ScZr2CN2 (No. 156) by LDA -> mean density of states in a window of roughly ±0.4 eV centred on EF 0.198 states/eV per atom
Heusler LiAg2Sn by PBE -> mean density of states in a window of roughly ±0.4 eV centred on EF 0.252 states/eV per atom
Au by PBE+D3(BJ) (remark: doubtful) -> mean density of states in a window of roughly ±0.4 eV centred on EF 0.351 states/eV per atom
TiMoS4 (No. 160), As substitutional on S (AsS) (site 2 of 4), 1 out of 16 by LDA -> mean density of states in a window of roughly ±0.4 eV centred on EF 0.337 states/eV per atom
Sn (P63/mmc), P substituting for Sn (site 1 of 2), 12.5% P by MS2 (remark: doubtful) -> mean density of states in a window of roughly ±0.4 eV centred on EF 0.199 states/eV per atom
HfZrN2 (No. 187), C substitutional on N (CN) (next to 6 Hf), 16.7% C substitution by rSCAN -> mean density of states in a window of roughly ±0.4 eV centred on EF 0.248 states/eV per atom
Ba5Al5Pb (No. 187), neutral Ba vacancy (VBa) (14-fold site), 33-site supercell by MS2 -> mean density of states in a window of roughly ±0.4 eV centred on EF 0.498 states/eV per atom
A15 Ta3Sb by r²SCAN -> mean density of states in a window of roughly ±0.4 eV centred on EF 0.412 states/eV per atom, arithmetic mean of the Voigt and Reuss shear moduli 92.74 GPa, E_Hill 241.0 GPa, single-crystal elastic constant C11 389.0 GPa, single-crystal elastic constant C12 105.7 GPa, single-crystal elastic constant C44 69.40 GPa
ReO3 (No. 182), ε_biaxial = +1.5%, strain plane (0001) by PBEsol (remark: doubtful: the average over energy may be far from the value at the Fermi level itself, and can even change the other way) -> mean density of states in a window of roughly ±0.4 eV centred on EF 0.261 states/eV per atom
AuCu3-type LaTl3, Cd substitutional on Tl (CdTl), 1 out of 24 by vdW-DF-cx -> mean density of states in a window of roughly ±0.4 eV centred on EF 0.437 states/eV per atom
PdCuSiGe3 (No. 160) by r2SCAN+rVV10 -> mean density of states in a window of roughly ±0.4 eV centred on EF 0.314 states/eV per atom
Mg4P2Se (No. 123) by PBE -> mean density of states in a window of roughly ±0.4 eV centred on EF 0.402 states/eV per atom
HfNi2Si2 (I4/mmm), neutral Hf-on-Ni antisite, 25-atom cell by PBEsol -> mean density of states in a window of roughly ±0.4 eV centred on EF 0.448 states/eV per atom
In3Al3N4As2 (No. 156), neutral N vacancy (VN) (site 3 of 4), 36-site supercell by PBEsol -> mean density of states in a window of roughly ±0.4 eV centred on EF 0.141 states/eV per atom
ZrAs2 (Pnma), Bi substituting for As (7-fold site), 1 in 16 by WC -> mean density of states in a window of roughly ±0.4 eV centred on EF 0.213 states/eV per atom
HfCo4Al8 (No. 12) by WC -> mean density of states in a window of roughly ±0.4 eV centred on EF 0.614 states/eV per atom
Zr3TaAl2C2 (P3m1), N substituting for C (next to 6 Zr), 1 in 8 by PBEsol -> mean density of states in a window of roughly ±0.4 eV centred on EF 0.360 states/eV per atom
WMo7N8 (No. 25), P substitutional on N (PN) (site 3 of 4), 6.25% P substitution by r²SCAN -> mean density of states in a window of roughly ±0.4 eV centred on EF 0.404 states/eV per atom
ZrMo2N3 (No. 36) by BLYP -> mean density of states in a window of roughly ±0.4 eV centred on EF 0.318 states/eV per atom
rock-salt AlAs (Fm-3m) by PBEsol -> mean density of states in a window of roughly ±0.4 eV centred on EF 0.363 states/eV per atom
BaIn4 (I4/mmm) by r²SCAN -> mean density of states in a window of roughly ±0.4 eV centred on EF 0.261 states/eV per atom
Hf2Ta2VC5 (No. 160) by PBE -> mean density of states in a window of roughly ±0.4 eV centred on EF 0.315 states/eV per atom
TaWMoP3 (No. 38), neutral P vacancy (VP) (next to 4 Ta and 2 W), 30-site supercell by PBE -> mean density of states in a window of roughly ±0.4 eV centred on EF 0.466 states/eV per atom
GeGaSbTe4, In substitutional on Ge (InGe) in a sheet, 1 out of 4 by PBE -> mean density of states in a window of roughly ±0.4 eV centred on EF 0.373 states/eV per atom